{"compound": "low-density a-InGaZnO4 (ρ = 5.53 g/cm³)", "system": "H atom (of a hydroxyl; nearest O at 0.973 and 2.01 Å; its O has Zn at 1.93 Å (which has 4 O), Zn at 1.98 Å (5 O)) at interstitial H (charge -1; as a hydroxyl; nearest metals Zn at 2.4 Å, Zn at 2.6 Å, In at 2.8 Å, Zn at 3.2 Å and In at 3.3 Å)", "method": "HSE06 on r²SCAN geometries", "remark": "such values missed their lab check, which had only other elements; a learned potential made the glass; metals trap two of the electrons, and in HSE06 such forms are almost never as stable as charge +1", "²H quadrupole coupling constant C_Q [MHz]": 0.273, "η (EFG)": 0.04}